First-principles data

formula; symmetry; system; theory; remark; harmonic frequency ω [cm^-1]
HfO₂; Pca2₁; hydrogen interstitial neighboring hafnium-site zirconium, charge -1, C1 symmetry, local vibrational mode: the 3rd highest of 3; RPBE at r²SCAN's lattice; -; 1067
OH-terminated α-cristobalite SiO₂(101) with 4.9 single Si-OH groups per nm²; -; band of the umbrella of CH3 bonded to two Al (one mode per cell) at the reacting site after the step O-SiMe3* + Al2Me6 → O-Al2Me5* + SiMe4 (earlier: SiMe3(NMe2) binds at O-H and loses NMe2 as HNMe2), 1.6 nm² cell; PBEsol; "such values missed their lab check in r2SCAN+rVV10; the product may have lower forms"; 876